Calculated properties

r²SCAN run on a-In–Ga–Zn–O with cation ratio In:Ga:Zn = 10:1:1, Zn atom (bonded to 4 O; 3.53 Å from the defect) at interstitial H (charge -1; as H on metal; nearest metals In at 1.9 Å, In at 1.9 Å, In at 2.4 Å, Zn at 2.7 Å and In at 3.0 Å) (remark: not checked against measurements; a learned potential made the glass; usually not the lowest form at this charge; without the cell's charged background, about 0.2 eV higher per unit of positive charge; with the core hole its sign may differ) finished: initial-state contribution to the Zn 1s binding energy shift from the average over Zn atoms in the defect-free film = -0.14 eV, initial-state ΔBE(Zn 1s) vs. the same atom without the defect = 0.03 eV
r²SCAN run on amorphous In-Zn-O with In:Zn = 1:2, Zn atom (bonded to 4 O; 2.47 Å from the defect) at interstitial H (charge -1; as a hydroxyl; nearest metals Zn at 2.3 Å, Zn at 2.4 Å, Zn at 2.5 Å, In at 2.8 Å and Zn at 3.0 Å) (remark: not checked against measurements; a learned potential made the glass; metals trap two of the electrons, and in HSE06 such forms are almost never as stable as charge +1; without the cell's charged background, about 0.2 eV higher per unit of positive charge; with the core hole its sign may differ) finished: initial-state contribution to the Zn 1s binding energy shift from the average over Zn atoms in the defect-free film = 0.45 eV, initial-state ΔBE(Zn 1s) vs. the same atom without the defect = -0.18 eV
r²SCAN run on amorphous In-Ga-Zn oxide (In:Ga:Zn = 5:1:3), Zn atom (neighbours O at 1.93, 1.94 and 2.04 Å; H at 1.64 Å; nearest metal In at 2.75 Å; 1.64 Å from the defect) at an O vacancy holding one H (charge -1; as H on metal; the missing O was bonded to 3 In and 1 Zn; nearest metals In at 1.9 Å, Zn at 2.3 Å, In at 2.3 Å, In at 2.5 Å and In at 3.7 Å) (remark: not checked against measurements; a learned potential made the glass; it may ionize in a larger cell; metals trap two of the electrons, and in HSE06 such forms are almost never as stable as charge +1; without the cell's charged background, about 0.2 eV higher per unit of positive charge; with the core hole its sign may differ) finished: initial-state contribution to the Zn 1s binding energy shift from the average over Zn atoms in the defect-free film = -0.06 eV, initial-state ΔBE(Zn 1s) vs. the same atom without the defect = 0.15 eV
r²SCAN run on amorphous Ga-Zn-O with Ga:Zn = 1:1, Zn atom (bonded to 4 O; 2.94 Å from the defect) at interstitial H (charge +1; as a hydroxyl; nearest metals Zn at 2.4 Å, Zn at 2.4 Å, Zn at 2.5 Å, Ga at 2.6 Å and Ga at 2.7 Å) (remark: not checked against measurements; a learned potential made the glass; includes a lasting rearrangement of the glass; without the cell's charged background, about 0.2 eV higher per unit of positive charge; with the core hole its sign may differ) finished: initial-state contribution to the Zn 1s binding energy shift from the average over Zn atoms in the defect-free film = 0.00 eV, initial-state ΔBE(Zn 1s) vs. the same atom without the defect = -0.04 eV
r²SCAN run on am-InGaZnO4, Zn atom (neighbours O at 2.00, 2.02, 2.03 and 2.44 Å; H at 1.59 Å; nearest metal Zn at 2.85 Å; 1.59 Å from the defect) at interstitial H (charge -1; as H on metal; nearest metals Zn at 1.6 Å, In at 2.1 Å, Zn at 2.8 Å, In at 3.0 Å and Ga at 3.3 Å) (remark: not checked against measurements; a learned potential made the glass; usually not the lowest form at this charge; without the cell's charged background, about 0.2 eV higher per unit of positive charge; with the core hole its sign may differ) finished: initial-state contribution to the Zn 1s binding energy shift from the average over Zn atoms in the defect-free film = 0.42 eV, initial-state ΔBE(Zn 1s) vs. the same atom without the defect = 0.63 eV
r²SCAN run on amorphous In-Ga-Zn oxide (In:Ga:Zn = 2:1:1), Zn atom (bonded to 5 O; 2.78 Å from the defect) at an O vacancy holding two H (charge +2; as one H on metal and a hydroxyl; the missing O was bonded to 4 In; nearest metals In at 2.0 Å, In at 2.3 Å, In at 2.4 Å, In at 2.7 Å and In at 3.6 Å) (remark: not checked against measurements; a learned potential made the glass; without the cell's charged background, about 0.2 eV higher per unit of positive charge; with the core hole its sign may differ) finished: initial-state contribution to the Zn 1s binding energy shift from the average over Zn atoms in the defect-free film = 0.15 eV, initial-state ΔBE(Zn 1s) vs. the same atom without the defect = 0.37 eV
r²SCAN run on amorphous Ga-Zn-O with Ga:Zn = 1:5, Zn atom (bonded to 3 O; 3.66 Å from the defect) at an O vacancy holding one H (charge +1; as H on metal; the missing O was bonded to 4 Zn; nearest metals Zn at 1.8 Å, Zn at 1.9 Å, Zn at 1.9 Å, Zn at 2.7 Å and Ga at 3.8 Å) (remark: not checked against measurements; a learned potential made the glass; without the cell's charged background, about 0.2 eV higher per unit of positive charge; with the core hole its sign may differ) finished: initial-state contribution to the Zn 1s binding energy shift from the average over Zn atoms in the defect-free film = 0.66 eV, initial-state ΔBE(Zn 1s) vs. the same atom without the defect = 0.01 eV
r²SCAN run on amorphous In-Zn oxide (In:Zn = 1:3), Zn atom (bonded to 5 O; 2.57 Å from the defect) at interstitial H (charge +1; as a hydroxyl; nearest metals Zn at 2.3 Å, Zn at 2.4 Å, Zn at 2.4 Å, Zn at 2.6 Å and Zn at 2.6 Å) (remark: not checked against measurements; a learned potential made the glass; without the cell's charged background, about 0.2 eV higher per unit of positive charge; with the core hole its sign may differ) finished: initial-state contribution to the Zn 1s binding energy shift from the average over Zn atoms in the defect-free film = 0.33 eV, initial-state ΔBE(Zn 1s) vs. the same atom without the defect = 0.06 eV
r²SCAN run on a-In–Ga–Zn–O with cation ratio In:Ga:Zn = 3:1:2, Zn atom (bonded to 4 O; 3.92 Å from the defect) at an O vacancy (charge +2; the missing O was bonded to 2 In and 2 Zn; nearest metals Zn at 2.1 Å, In at 2.4 Å, In at 2.5 Å, Zn at 2.5 Å and In at 3.2 Å) (remark: not checked against measurements; a learned potential made the glass; without the cell's charged background, about 0.2 eV higher per unit of positive charge; with the core hole its sign may differ) finished: initial-state contribution to the Zn 1s binding energy shift from the average over Zn atoms in the defect-free film = 0.34 eV, initial-state ΔBE(Zn 1s) vs. the same atom without the defect = 0.15 eV
r²SCAN run on a-In–Ga–Zn–O with cation ratio In:Ga:Zn = 1:1:4, Zn atom (bonded to 4 O; 2.57 Å from the defect) at an O vacancy (charge +2; the missing O was bonded to 1 In and 3 Zn; nearest metals Zn at 2.0 Å, Zn at 2.3 Å, In at 2.4 Å, Zn at 2.6 Å and Zn at 3.3 Å) (remark: not checked against measurements; a learned potential made the glass; without the cell's charged background, about 0.2 eV higher per unit of positive charge; with the core hole its sign may differ) finished: initial-state contribution to the Zn 1s binding energy shift from the average over Zn atoms in the defect-free film = 0.07 eV, initial-state ΔBE(Zn 1s) vs. the same atom without the defect = 0.59 eV
r²SCAN run on a-In–Ga–Zn–O with cation ratio In:Ga:Zn = 1:3:2, Zn atom (bonded to 4 O; 3.13 Å from the defect) at interstitial H (charge -1; as a hydroxyl; nearest metals Ga at 2.4 Å, Ga at 2.4 Å, In at 2.6 Å, In at 2.6 Å and Ga at 3.0 Å) (remark: not checked against measurements; a learned potential made the glass; it may ionize in a larger cell; metals trap two of the electrons, and in HSE06 such forms are almost never as stable as charge +1; without the cell's charged background, about 0.2 eV higher per unit of positive charge; with the core hole its sign may differ) finished: initial-state contribution to the Zn 1s binding energy shift from the average over Zn atoms in the defect-free film = 0.43 eV, initial-state ΔBE(Zn 1s) vs. the same atom without the defect = -0.05 eV
r²SCAN run on a-In–Ga–Zn–O with cation ratio In:Ga:Zn = 2:1:2, Zn atom (neighbours O at 1.93, 1.96, 2.03 and 2.06 Å; nearest metal Zn at 2.97 Å; 2.26 Å from the defect) at an O vacancy (charge +2; the missing O was bonded to 1 In, 1 Ga and 1 Zn; nearest metals Zn at 2.3 Å, Ga at 2.7 Å, In at 3.0 Å, In at 3.1 Å and Ga at 3.4 Å) (remark: not checked against measurements; a learned potential made the glass; without the cell's charged background, about 0.2 eV higher per unit of positive charge; with the core hole its sign may differ) finished: initial-state contribution to the Zn 1s binding energy shift from the average over Zn atoms in the defect-free film = 0.27 eV, initial-state ΔBE(Zn 1s) vs. the same atom without the defect = 0.52 eV